HfO2 (space group P4_2/nmc, no. 137), -1% uniaxial strain along [001] by GGA-PBEsol → energy relative to the unstrained cell 1.268 meV/atom, uniaxial stress, positive in tension -3.400 GPa
OZn, -0.5% uniaxial strain along [0001] by Tersoff (force field) → energy relative to the unstrained cell 0.136 meV/atom, uniaxial stress, positive in tension -0.735 GPa
Janus SSeSn, -1.6% biaxial strain in the (0001) plane by PET-OMat-S+D3(BJ) (machine-learned potential) → energy relative to the unstrained cell 5.695 meV/atom, mean in-plane stress, positive in tension -2.510 GPa
TiTaNbN3 (space group Pmm2), -2% uniaxial strain along [001] by PET-MAD-S 1.6 (machine-learned potential) → energy relative to the unstrained cell 6.977 meV/atom, uniaxial stress, positive in tension -10.78 GPa
4H-CSi (space group P6_3mc, no. 186), +1.5% biaxial strain in the (0001) plane by LDA → energy relative to the unstrained cell 7.777 meV/atom, mean in-plane stress, positive in tension 8.775 GPa
ferroelectric LiTaO3 (space group R3c), +0.75% uniaxial strain along [11-20] by GGA-PBE → energy relative to the unstrained cell 0.342 meV/atom, uniaxial stress, positive in tension 1.427 GPa
fluorite CaF2, -1% biaxial strain in the (001) plane by PET-MAD-S 1.6+D3(BJ) (machine-learned potential) → energy relative to the unstrained cell 1.453 meV/atom, mean in-plane stress, positive in tension -1.775 GPa
Ag2Se (space group Fm-3m, no. 225), -2.4% biaxial strain in the (001) plane by GGA-PBE → energy relative to the unstrained cell 0.707 meV/atom, mean in-plane stress, positive in tension -0.227 GPa